DFT results

Crystal; Symmetry; Theory; Result
Hf1 Mg2 V1; P4/nmm, no. 129; r2SCAN; "maximum on-site magnetic moment 1.36 μB; energetic preference for ferromagnetism over the lowest-lying alternative ordering -25 meV per magnetic atom"
rutile CrO2; P42/mnm; r2SCAN; fluorite-phase relative energy 263 meV per atom